Simulation summary

Task: estimate the DFT (r2SCAN) result for Ti substituting for Co at the sevenfold-coordinated CoSi2(001)/Si(001) interface (1.69×10¹⁴ cm⁻²) (remark: another sort of site lies lower; the contact is strongly strained; a lone dopant may differ; an idealized interface; this method failed its lab check).
Answer: segregation energy (from the interior of CoSi2) -0.83 eV

Q: What does r2SCAN+rVV10 give for the indium phosphide (100)/cadmium tin arsenide (100) heterojunction, coincidence cell 3 (remark: not checked against measurements)?
A: The valence offset (film less substrate) is -0.37 eV and the conduction offset (film less substrate) is 0.67 eV.

Q: What does r2SCAN with HSE06 band edges give for Hf2Ga on GaN(000-1) (remark: this method failed its lab check)?
A: The electron barrier is 1.29 eV and the hole barrier is 1.86 eV.

Task: estimate the r2SCAN with hybrid band edges result for the a-TiO1.71N0.19/gallium nitride interface (remark: a learned potential made the glass).
Answer: hole barrier 0.358 eV

Q: What does r2SCAN+rVV10 give for Ti5Te4(110) grown on indium tantalate (010)?
A: The shortest distance across is 2.01 Å and the interface dipole is -0.06 eV.

Task: estimate the dielectric-dependent PBE0 result for the a-Al0.8Ge0.2O1.6/4H-SiC interface (remark: a learned potential made the glass).
Answer: theoretical insulator gap 6.795 eV

Q: What does r2SCAN with HSE06 band edges give for Ti3Ni on a-Al2O3 (remark: a learned potential made the glass; doubtful)?
A: The hole barrier is 4.718 eV.

Task: estimate the r2SCAN+rVV10 result for ruthenium monosilicide (100) grown on CuNbO3(110).
Answer: work of separation 1.76 J/m², shortest distance across 1.71 Å and interface dipole -0.33 eV

Task: estimate the r2SCAN+rVV10 result for the interface between nickel(001) and zinc oxide (10−10) (wurtzite structure).
Answer: spacing 1.85 Å

Q: What does r2SCAN+rVV10 give for YAg(110) grown on indium monoselenide (0001) (P-6m2) (remark: this method failed a lab check: work of separation)?
A: The work of separation is 1.66 J/m².

Task: estimate the r2SCAN+rVV10 result for Im-3m W(110) on Pnma YF3(010).
Answer: shortest distance across 2.23 Å and interface dipole 1.17 eV

Task: estimate the DFT (r2SCAN) result for a film of potassium on 6H-SiC(0001).
Answer: interface energy 2.16 J/m²

Task: estimate the DFT (r2SCAN) result for Mo3Cu on a-ZrO2 (remark: a learned potential made the glass; this method failed a lab check: effective work function on HfO₂).
Answer: effective work function 4.017 eV

Q: What does r2SCAN+rVV10 with HSE06 band edges give for the beryllium sulfide (110)/silver aluminum sulfide (101) heterojunction?
A: The valence offset (film less substrate) is -0.58 eV and the conduction offset (film less substrate) is 0.31 eV.

Q: What does DFT (r2SCAN) give for crystalline Zr3AlC4 on a-HfO2, with 4.5 interfacial O atoms per nm² (remark: a learned potential made the glass; this method failed its lab check)?
A: The effective work function is 3.486 eV.

Task: estimate the r2SCAN+rVV10 with HSE06 band edges result for the interface between nickel(001) and calcium tungstate (001) (scheelite structure).
Answer: electron barrier 1.42 eV